Calculated properties

Ga/anatase TiO₂(101) (single adatom, bare surface) was studied in PBEsol (remark: the same calculation in r2SCAN+rVV10 missed its lab check on metal adatoms), where its E_ads (vs. isolated atom, negative = bound) equals -2.756 eV.

Within HSE06 on r2SCAN geometries, a Ga atom (bonded to 5 O; to 4 O without the defect; 2.88 Å from the defect) at interstitial H (charge -1; as a hydroxyl; nearest metals Zn at 2.4 Å, Zn at 2.5 Å, Ga at 2.9 Å, Ga at 3.2 Å and In at 3.3 Å) in amorphous In-Ga-Zn-O (In:Ga:Zn = 3:1:2) (remark: such values missed their lab check; a learned potential made the glass; it may ionize in a larger cell; metals trap two of the electrons, and in HSE06 such forms are almost never as stable as charge +1; includes a lasting rearrangement of the glass) is found to have a gallium-71 quadrupolar coupling C_Q of 5.3 MHz.

Within RPBE on r2SCAN geometries, Mg migration by the vacancy mechanism in MoC (P-6m2) (on Mo's site, paired with a vacancy of Mo) (remark: not checked against measurements; activation energies built on it missed their lab check) is found to have a migration energy in the (001) plane of 2.92 eV, an upper bound on the migration barrier for three-dimensional diffusion of 3.22 eV and a maximum saddle-point energy of the dopant-moving jumps, with the lowest dopant–vacancy pair as zero of 1.13 eV.

Within r2SCAN, an In atom (neighbours O at 1.99, 2.02, 2.07 and 2.08 Å; nearest metal In at 3.25 Å; 2.17 Å from the defect) at an O vacancy (charge +2; the missing O was bonded to 3 In; nearest metals In at 1.9 Å, In at 2.0 Å, In at 2.2 Å, In at 3.7 Å and In at 3.9 Å) in a-InZnO (In:Zn = 5:1) (remark: not checked against measurements; a learned potential made the glass; without the cell's charged background, about 0.2 eV higher per unit of positive charge; with the core hole its sign may differ) is found to have an initial-state In 1s core-level binding energy shift relative to the In average in the defect-free film of 0.43 eV and an In 1s binding energy shift in the initial-state approximation, relative to the same atom without the defect of 0.76 eV.

Within HSE06 on r2SCAN geometries, a Ga atom (bonded to 4 O; 3.17 Å from the defect) at an O vacancy with one H 3.1 Å away (charge -1; as H on metal; the missing O was bonded to 2 Ga and 1 Zn; the metals nearest to the vacant site are In at 1.8 Å, Zn at 2.1 Å, Ga at 2.7 Å, In at 3.0 Å and Ga at 3.1 Å) in amorphous In-Ga-Zn-O (In:Ga:Zn = 1:1:2) (remark: such values missed their lab check; a learned potential made the glass; it may ionize in a larger cell; metals trap two of the electrons, and in HSE06 such forms are almost never as stable as charge +1) is found to have a gallium-71 quadrupolar coupling C_Q of -12.9 MHz.

Within r2SCAN, the (Si_Ge + Al_Ge) complex in quartz-type germanium dioxide (charge -1) is found to have a Bader charge of one O atom 0.6 Å from the defect center of -1.62 e, a Bader charge of one O atom 2.2 Å from the defect center of -1.40 e, a Bader charge of one O atom 2.3 Å from the defect center of -1.44 e, a Bader charge of one O atom 2.6 Å from the defect center of -1.45 e, a Bader charge of one O atom 2.8 Å from the defect center of -1.40 e and an avg. Bader charge (2 O sites, 2.9 Å from defect center) of -1.42 e.

Within transition-state theory on r2SCAN+rVV10 with PBEsol's prefactor, a single Cr adatom on Pd(100) (remark: this method missed its lab check on barriers; the slab's magnetism may be an artefact) is found to have a hop frequency per pathway in the easiest direction at 25 °C of 10 s⁻¹, a hop frequency per pathway in the easiest direction at 100 °C of 2300 s⁻¹, a hop frequency per pathway in the easiest direction at 250 °C of 1e+06 s⁻¹ and a hop frequency per pathway in the easiest direction at 400 °C of 3.1e+07 s⁻¹.

Within HISS, a vacant Si site near the boundary between Si₄O₅N₂ and a Si(001) substrate (7.7 Å into the Si from interface 1, at a site bonded to 4 Si) (remark: one site in one model; a broken-symmetry spin state; the same calculation in HSE06 missed its lab check) is found to have an energy of the 0/-1 charge transition level above the valence-band maximum of silicon of 1.10 eV.

Si at the Σ13 (510)[001] symmetric tilt grain boundary in bcc W (one solute atom per 0.77 nm²) was studied in PBEsol (remark: only its sign in r2SCAN was checked against measurements), where its Rice-Wang change in cleavage work per impurity atom (negative when embrittling), impurity at its minimum-energy site on either cleaved surface equals -0.93 eV.

Within r2SCAN with semicore states, an O atom (bonded to 4 In at 2.10 to 2.28 Å) in a-InZnO (In:Zn = 2:1) (defect-free, quenched sample 6) (remark: such values missed their lab check; a learned potential made the glass) is found to have a ¹⁷O C_Q of -1.11 MHz.

Chromium impurity atoms dissolved in hafnium diboride (P6/mmm, #191) (rich limits set by the pure elements or spontaneous vacancies, ignoring other compounds) was studied in RPBE on r2SCAN geometries (remark: not checked against measurements; may not be converged with the cell's size; this route is in doubt), where its equilibrium interstitial diffusion activation energy Q in the Hf-rich limit, measured from its lowest-energy site equals 8.31 eV and its equilibrium interstitial diffusion activation energy Q in the B-rich limit, measured from its lowest-energy site equals 11.24 eV.

An In atom (bonded to 6 O; 3.02 Å from the defect) at interstitial H (charge +1; as a hydroxyl; nearest metals Zn at 2.6 Å, In at 2.6 Å, In at 2.7 Å, In at 2.7 Å and In at 2.8 Å) in amorphous In-Ga-Zn oxide (In:Ga:Zn = 5:1:3) was studied in r2SCAN (remark: not checked against measurements; a learned potential made the glass; without the cell's charged background, about 0.2 eV higher per unit of positive charge; with the core hole its sign may differ), where its initial-state In 1s core-level binding energy shift relative to the In average in the defect-free film equals 0.25 eV and its In 1s binding energy shift in the initial-state approximation, relative to the same atom without the defect equals 0.06 eV.